DFT results

wurtzite Al₀.₇₅Sc₀.₂₅N with Mg on 6.25% of the cation sites and compensating vacancies on 2.08% of the N sites, 0 GPa, Al₃₃Sc₁₂Mg₃N₄₇ quasirandom supercell, single configuration by r2SCAN+rVV10 => longitudinal sound velocity v_33^D 9.09 km/s
wurtzite-type AlN containing Hf at 6.25% of cation sites and charge-balancing cation vacancies at 2.08% of cation sites, (0001) film, equibiaxial strain +1%, one SQS realization, cell contents Al₄₄Hf₃N₄₈ by r2SCAN+rVV10 (remark: not checked against measurements) => longitudinal sound velocity v_33^D 9.40 km/s
Ga-doped wurtzite Al₀.₈₃Sc₀.₁₇N with Ga on 50% of cation sites, 0 GPa, Ga₂₄Al₁₆Sc₈N₄₈ quasirandom supercell, single configuration by r2SCAN+rVV10 => longitudinal sound velocity v_33^D 8.34 km/s
wurtzite GaN co-doped with Mg (16.7% of cation sites) and Ta (8.33% of cation sites), 0 GPa, Ga₃₆Mg₈Ta₄N₄₈ quasirandom supercell, single configuration by r2SCAN (remark: not checked against measurements) => longitudinal sound velocity v_33^D 7.30 km/s
Si,C-codoped wurtzite Al₀.₆₇Sc₀.₃₃N with 8.33% of the cation sites occupied by Si and 8.33% of the anion sites by C, 0 GPa, Al₂₈Sc₁₆Si₄C₄N₄₄ quasirandom supercell, single configuration by r2SCAN => longitudinal sound velocity v_33^D 8.94 km/s
La-doped wurtzite Al₀.₆₇Sc₀.₃₃N with La on 16.7% of cation sites, 0 GPa, Al₂₄Sc₁₆La₈N₄₈ quasirandom supercell, single configuration by r2SCAN+rVV10 => longitudinal sound velocity v_33^D 7.38 km/s
wurtzite AlN co-doped with Be (25% of cation sites) and Ti (25% of cation sites), 0 GPa, Al₂₄Be₁₂Ti₁₂N₄₈ quasirandom supercell, single configuration by r2SCAN (remark: linear only in small strains) => longitudinal sound velocity v_33^D 8.08 km/s
wurtzite AlN with In on 33.3% of the cation sites, (0001) film at -1% biaxial strain, one quasi-random Al32In16N48 cell by PBEsol (remark: not checked against measurements) => longitudinal sound velocity v_33^D 8.41 km/s
wurtzite AlN co-doped with Zn (8.33% of cation sites) and Zr (8.33% of cation sites), (0001) film, equibiaxial strain +3%, one SQS realization, cell contents Al₄₀Zn₄Zr₄N₄₈ by LDA (remark: not checked against measurements) => longitudinal sound velocity v_33^D 8.77 km/s
wurtzite AlN co-doped with Zn (16.7% of cation sites) and Hf (16.7% of cation sites), (0001) film, equibiaxial strain -2%, one SQS realization, cell contents Al₃₂Zn₈Hf₈N₄₈ by LDA (remark: not checked against measurements) => longitudinal sound velocity v_33^D 7.75 km/s
wurtzite AlN with Zn on 16.7% of the cation sites and Ti on 16.7% of the cation sites, (0001) film at +2% biaxial strain, one quasi-random Al32Zn8Ti8N48 cell by LDA (remark: not checked against measurements) => longitudinal sound velocity v_33^D 8.37 km/s
Zn-doped wurtzite BeO with Zn on 41.7% of cation sites, 0 GPa, Be₂₈Zn₂₀O₄₈ quasirandom supercell, single configuration by PBEsol (remark: not checked against measurements) => longitudinal sound velocity v_33^D 8.45 km/s